Within PET-OMat-S (machine-learned potential), Pb3SiO8 in R-3 is found to have a volume of 11.8 Å³ per atom.